Simulation summary

Li2Be2CSe in P4mm, No. 99 by PBE+D3(BJ) → density ρ 3.178 g/cm3, mean NN distance 2.085 angstrom, unit-cell parameter a 3.325 angstrom, length of lattice vector c 5.809 angstrom, average of the 13 shortest interatomic distances from the Se site 2.734 angstrom
YSc2AlN4 in I4/mmm, No. 139 by DFT-PBEsol → density ρ 4.757 g/cm3, mean NN distance 2.140 angstrom, unit-cell parameter a 4.565 angstrom, length of lattice vector c 8.770 angstrom, average of the 6 shortest interatomic distances from the Al site 2.196 angstrom